The (100) facet of Mg3WRh4 intermetallic in I4/mmm, No. 139 (6.5 Å film) was studied in r2SCAN+D3(BJ)-ATM, where its density of states within about 0.2 eV of the Fermi energy equals 0.536 states/eV per atom.

Within HSE, SrCa3Zn2 in P4/mmm is found to have a density of states within about 0.2 eV of the Fermi energy of 0.661 states/eV per atom.

Within LDA, the (100) facet of FePt3 intermetallic in I4/mmm, No. 139 (7.7 Å film) is found to have a density of states within about 0.2 eV of the Fermi energy of 1.178 states/eV per atom, a spin polarisation in the vicinity of the Fermi level of -33.26 % and a maximum site-projected spin moment of 3.253 μ_B.

Pt7Sn3 in C2/m was studied in HSE, where its density of states within about 0.2 eV of the Fermi energy equals 0.190 states/eV per atom.

The (100) facet of Zn2Ga2Al3 intermetallic in C2/m, No. 12 (22.8 Å film) was studied in r²SCAN, where its density of states within about 0.2 eV of the Fermi energy equals 0.341 states/eV per atom.

The (110) facet of Zr3Fe2Rh intermetallic in P4/mmm, No. 123 (9.0 Å film) was studied in r²SCAN, where its density of states within about 0.2 eV of the Fermi energy equals 0.820 states/eV per atom, its spin polarisation in the vicinity of the Fermi level equals -39.33 % and its maximum site-projected spin moment equals 2.488 μ_B.

LaZnAl intermetallic in Imm2, No. 44 was studied in WC, where its density of states within about 0.2 eV of the Fermi energy equals 0.550 states/eV per atom.

LaZn2GaGe in Imm2 was studied in OFR2, where its density of states within about 0.2 eV of the Fermi energy equals 0.278 states/eV per atom.

Within PBEsol+SOC, the (100) facet of Y8ZnAl2 intermetallic in C2/m, No. 12 (8.8 Å film) is found to have a density of states within about 0.2 eV of the Fermi energy of 1.232 states/eV per atom.

The (010) facet of MnAl2 intermetallic in Fddd, No. 70 (3.9 Å film) was studied in PBEsol+SOC, where its density of states within about 0.2 eV of the Fermi energy equals 0.959 states/eV per atom, its maximum site-projected spin moment equals 2.573 μ_B and its largest magnitude of the atomic orbital moment μL equals 0.034 μ_B.

The (101) surface of Co3Si in I4/mcm (8.0 Å film) was studied in HSEsol, where its density of states within about 0.2 eV of the Fermi energy equals 0.185 states/eV per atom, its spin polarisation in the vicinity of the Fermi level equals 74.14 % and its maximum site-projected spin moment equals 2.140 μ_B.

The (101) facet of Zr5MoRh4 intermetallic in P4/mmm, No. 123 (12.9 Å film) was studied in r²SCAN, where its density of states within about 0.2 eV of the Fermi energy equals 0.870 states/eV per atom.